With r²SCAN+rVV10, we obtain for ordered Cd0.2Zn0.8Se (space group I-4, No. 82) (temperature: 300) a lattice thermal conductivity in its best direction at 300 K by the Boltzmann equation in r2SCAN of 8.36 W/(m K), a mean lattice thermal conductivity with one isotope of each element at 300 K by the Boltzmann equation in r2SCAN of 8.29 W/(m K), a share of the heat-carrying phonons' scattering that is by four-phonon collisions at 300 K by the Boltzmann equation in r2SCAN of 15.0 %, a free path beyond which half of the heat is carried at 300 K by the Boltzmann equation in r2SCAN of 192.2 nm, a lattice thermal conductivity along a at 300 K by the Boltzmann equation in r2SCAN of 8.36 W/(m K) and a lattice thermal conductivity along b at 300 K by the Boltzmann equation in r2SCAN of 8.36 W/(m K).
Calculations on PrSeBr (space group P21/c, No. 14) (wavelength: 200, thickness: 2000, diameter: 50, bias: 3, gap: HSE06, bands: semilocal) with HSE06, without spin-orbit coupling (remark: 4f levels left out) yield a computed band gap in the photodiode of 2.97 eV.
With r²SCANh, we obtain for SrZn2O3 (space group Immm) a net moment of 0.00 μB per atom.
With r²SCAN+rVV10, we obtain for the (2 0 -1) surface of Cs3LuI6 (space group C2, No. 5) (remark: perhaps lowered by a distortion) a surface energy of 0.16 J/m².
Calculations on Al8BiP7 (space group F-43m, No. 216) with r2SCAN meta-GGA yield a density of 3.06 g/cm³, an energy above competing phases of 63 meV/atom and a cohesive energy of 4.01 eV/atom.
With HSE06 hybrid DFT, we obtain for AgZn2GaSe4 (space group Cm, No. 8) a computed band gap of 0.95 eV.
With r2SCAN meta-GGA, we obtain for AuSb (space group Fm-3m, No. 225) a density of 11.43 g/cm³, an energy above competing phases of 27 meV/atom, a cohesive energy of 3.00 eV/atom and a states at Fermi level of 0.47 per eV per atom.
Calculations on GaCrTeO6 (space group P42nm, No. 102) with Boltzmann equation in r²SCAN+U yield a share of the lattice thermal conductivity that is tunnelling between modes at 300 K by the Boltzmann equation in r2SCAN+U of 1.14 % and a mean width of the phonons, as a share of their frequency, at 300 K by the Boltzmann equation in r2SCAN+U of 0.77 %.
Calculations on the (3 1 0) surface of KB6 (space group Pm-3m, No. 221) with r2SCAN meta-GGA yield a surface energy of 1.57 J/m².
With r²SCAN+rVV10, we obtain for ordered In0.125Ga0.875Bi (space group F-43m, No. 216) a free path beyond which half of the heat is carried at 300 K by the Boltzmann equation in r2SCAN of 254.8 nm, a share of the heat-carrying phonons' scattering that is by four-phonon collisions at 300 K by the Boltzmann equation in r2SCAN of 44.3 % and a rise in the lattice thermal conductivity in r2SCAN with dispersion forces at 300 K with one isotope of each element of 0.36 %.
With G0W0 from r²SCAN, we obtain for Sc5SbSe4 (space group Immm, No. 71) a lifetime of electrons at 2 eV by G0W0 of 1.8 fs, an inelastic mean free path of electrons at 2 eV by G0W0 of 0.39 nm, an inelastic mean free path of electrons at 5 eV by G0W0 of 0.4 nm, a lifetime of holes at 2 eV by G0W0 of 9.1 fs and an inelastic mean free path of holes at 2 eV by G0W0 of 3.6 nm.
Calculations on Ra3Lu4O9 (space group R-3, No. 148) with r2SCAN meta-GGA yield a bulk modulus of 118 GPa.